DFT results

Calculations on Ir(CH2CHCH2)* + O* -> Ir(CH2CHCH)* + OH* on Ir (100) with rev-vdW-DF2 (remark: this method puts whole depositions too far uphill) yield a reaction energy (each species adsorbed separately) of -0.31 eV.